Task: estimate the r2SCAN result for WPt2 (Immm) (remark: metallic, and in good metals electrons carry most of the heat).
Answer: electronic thermal conductivity by Wiedemann Franz at 300 K 45 W/(m K), bulk over shear modulus 2.14, longitudinal sound speed 4.95 km/s, transverse sound speed 2.66 km/s, mean sound speed 2.97 km/s, Debye temperature 357 K and minimum lattice thermal conductivity 0.93 W/(m K)

Q: What does r2SCAN give for CaCu4Al2 (I4/mmm) (remark: metallic, and in good metals electrons carry most of the heat)?
A: The electronic thermal conductivity by Wiedemann Franz at 300 K is 78 W/(m K), the bulk over shear modulus is 2.03, the longitudinal sound speed is 5.53 km/s, the transverse sound speed is 3.02 km/s, the mean sound speed is 3.36 km/s, the Debye temperature is 407 K and the minimum lattice thermal conductivity is 1.1 W/(m K).

Task: estimate the r2SCAN result for ZrCuSn (P63mc) (remark: metallic, and in good metals electrons carry most of the heat).
Answer: electronic thermal conductivity by Wiedemann Franz at 300 K 16 W/(m K), bulk over shear modulus 1.67, longitudinal sound speed 4.99 km/s, transverse sound speed 2.88 km/s, mean sound speed 3.20 km/s, Debye temperature 358 K and minimum lattice thermal conductivity 0.85 W/(m K)

Task: estimate the r2SCAN result for HoCo3B2 (P6/mmm) (remark: metallic, and in good metals electrons carry most of the heat).
Answer: electronic thermal conductivity by Wiedemann Franz at 300 K 44 W/(m K), bulk over shear modulus 1.50, longitudinal sound speed 6.51 km/s, transverse sound speed 3.87 km/s, mean sound speed 4.29 km/s, Debye temperature 580 K and minimum lattice thermal conductivity 1.6 W/(m K)

Q: What does r2SCAN give for TbSnGe (Cmcm) (remark: metallic, and in good metals electrons carry most of the heat)?
A: The electronic thermal conductivity by Wiedemann Franz at 300 K is 38 W/(m K), the bulk over shear modulus is 1.58, the longitudinal sound speed is 4.04 km/s, the transverse sound speed is 2.36 km/s, the mean sound speed is 2.62 km/s, the Debye temperature is 271 K and the minimum lattice thermal conductivity is 0.59 W/(m K).

Q: What does r2SCAN give for Sc3PdGa3Ge2 (P-62m) (remark: metallic, and in good metals electrons carry most of the heat)?
A: The electronic thermal conductivity by Wiedemann Franz at 300 K is 13 W/(m K), the bulk over shear modulus is 2.34, the longitudinal sound speed is 5.04 km/s, the transverse sound speed is 2.63 km/s, the mean sound speed is 2.95 km/s, the Debye temperature is 338 K and the minimum lattice thermal conductivity is 0.85 W/(m K).

Q: What does r2SCAN give for Y5BSe4 (I4/m) (remark: metallic, and in good metals electrons carry most of the heat)?
A: The electronic thermal conductivity by Wiedemann Franz at 300 K is 25 W/(m K), the bulk over shear modulus is 1.51, the longitudinal sound speed is 5.19 km/s, the transverse sound speed is 3.08 km/s, the mean sound speed is 3.41 km/s, the Debye temperature is 355 K and the minimum lattice thermal conductivity is 0.77 W/(m K).

Q: What does r2SCAN give for Ta5W (Cmmm) (remark: metallic, and in good metals electrons carry most of the heat)?
A: The electronic thermal conductivity by Wiedemann Franz at 300 K is 45 W/(m K), the bulk over shear modulus is 3.18, the longitudinal sound speed is 4.25 km/s, the transverse sound speed is 2.00 km/s, the mean sound speed is 2.25 km/s, the Debye temperature is 258 K and the minimum lattice thermal conductivity is 0.68 W/(m K).

Task: estimate the r2SCAN result for TiTaNiAu (P4mm) (remark: metallic, and in good metals electrons carry most of the heat).
Answer: electronic thermal conductivity by Wiedemann Franz at 300 K 49 W/(m K), bulk over shear modulus 2.33, longitudinal sound speed 4.78 km/s, transverse sound speed 2.50 km/s, mean sound speed 2.79 km/s, Debye temperature 334 K and minimum lattice thermal conductivity 0.88 W/(m K)

Q: What does r2SCAN give for PdPtAgGa (P4mm) (remark: metallic, and in good metals electrons carry most of the heat)?
A: The electronic thermal conductivity by Wiedemann Franz at 300 K is 150 W/(m K), the bulk over shear modulus is 3.11, the longitudinal sound speed is 4.19 km/s, the transverse sound speed is 1.99 km/s, the mean sound speed is 2.24 km/s, the Debye temperature is 269 K and the minimum lattice thermal conductivity is 0.74 W/(m K).

Q: What does r2SCAN give for GdCo2B2 (I4/mmm) (remark: metallic, and in good metals electrons carry most of the heat)?
A: The electronic thermal conductivity by Wiedemann Franz at 300 K (PBEsol) is 56 W/(m K), the bulk over shear modulus is 1.39, the longitudinal sound speed is 6.01 km/s, the transverse sound speed is 3.64 km/s, the mean sound speed is 4.02 km/s, the Debye temperature is 523 K and the minimum lattice thermal conductivity is 1.4 W/(m K).

Q: What does r2SCAN give for ordered Mg0.5Zn0.5Ga (Pnma) (remark: metallic, and in good metals electrons carry most of the heat)?
A: The electronic thermal conductivity by Wiedemann Franz at 300 K is 42 W/(m K), the bulk over shear modulus is 2.43, the longitudinal sound speed is 4.32 km/s, the transverse sound speed is 2.23 km/s, the mean sound speed is 2.49 km/s, the Debye temperature is 287 K and the minimum lattice thermal conductivity is 0.73 W/(m K).

Q: What does r2SCAN give for TaW (Cmme) (remark: metallic, and in good metals electrons carry most of the heat)?
A: The electronic thermal conductivity by Wiedemann Franz at 300 K is 87 W/(m K), the bulk over shear modulus is 2.63, the longitudinal sound speed is 4.61 km/s, the transverse sound speed is 2.32 km/s, the mean sound speed is 2.60 km/s, the Debye temperature is 302 K and the minimum lattice thermal conductivity is 0.78 W/(m K).

Q: What does r2SCAN give for Sr2Mg3Pd2 (C2/m) (remark: metallic, and in good metals electrons carry most of the heat)?
A: The electronic thermal conductivity by Wiedemann Franz at 300 K is 43 W/(m K), the bulk over shear modulus is 2.09, the longitudinal sound speed is 3.97 km/s, the transverse sound speed is 2.15 km/s, the mean sound speed is 2.39 km/s, the Debye temperature is 243 K and the minimum lattice thermal conductivity is 0.53 W/(m K).

Q: What does r2SCAN give for Pd5AgSe (P4/mmm) (remark: metallic, and in good metals electrons carry most of the heat)?
A: The electronic thermal conductivity by Wiedemann Franz at 300 K is 59 W/(m K), the bulk over shear modulus is 3.46, the longitudinal sound speed is 4.40 km/s, the transverse sound speed is 2.01 km/s, the mean sound speed is 2.26 km/s, the Debye temperature is 266 K and the minimum lattice thermal conductivity is 0.73 W/(m K).

Q: What does r2SCAN give for Zr4Zn3In (P4/mmm) (remark: metallic, and in good metals electrons carry most of the heat)?
A: The electronic thermal conductivity by Wiedemann Franz at 300 K is 19 W/(m K), the bulk over shear modulus is 2.90, the longitudinal sound speed is 4.68 km/s, the transverse sound speed is 2.27 km/s, the mean sound speed is 2.56 km/s, the Debye temperature is 284 K and the minimum lattice thermal conductivity is 0.71 W/(m K).